DFT results

When YScAlIn3Te6 (P1) is calculated with PET-OMat-S (machine-learned potential), the isotropic aggregate VS is 1.501 km/s and the Debye temperature ΘD from the average sound velocity is 156.3 K.